Compound  Space group  System  Functional  Remark  Ionization energy [eV]
OsK2Cs2O4(010)  C2/m, monoclinic  6.4 Å thick  r²SCAN+D3(BJ)  -  1.4
BiOsSe(010)  P21/c, monoclinic  12.8 Å thick  PBEsol  -  4.6
GaTaOCl4  -  freestanding sheet  HSE06  -  7.7
ordered GaTe0.25Se0.25S0.5  -  freestanding sheet  r2SCAN  doubtful  5.8
ordered Sr0.5Ca0.5ZnSi(11-20)  P-3m1, trigonal  4.2 Å thick  r2SCAN  -  2.9
RbNaTlBi  -  (11-20) film, about 11 Å thick (on the ordered crystal's own axes), with K for the outermost Na  PBEsol  -  2.5
In2SeS  Imm2  sheet, 2 layers  r²SCAN+D3(BJ)  -  6.1
OsLaRa2O6(110)  Fm-3m, cubic  6.1 Å thick  HSE06  not the ground state  3.6
BaSiF6  Fm-3m  (110) surface, 6.0 Å film  rev-vdW-DF2  -  8.0
GeBiTe3  P-31m, trigonal  freestanding sheet, 4-layer  rMS-RPBEl  -  4.9
IrSiTe(010)  P21/c, monoclinic  9.4 Å thick  LDA  -  5.1
Hf2Zr2S7Se  Cm  sheet, 2 layers  HSE12  doubtful: the k-mesh, or the interpolation on it, may be too coarse  7.0
β-lead dioxide(100)  -  12.5 Å thick  PBEsol  -  7.7
AlSc2Y2N5(110)  C2/m, monoclinic  12.1 Å thick  TASK  -  2.4
Ca4GeS5  -  (100)-cut slab, thickness: approx. 9 Å, indexing: ordered cell, substitution: Cd for outermost Ca  AM05  -  4.8
LaCN2F  Cmcm  (100) surface, 3.8 Å film  r2SCAN  -  6.5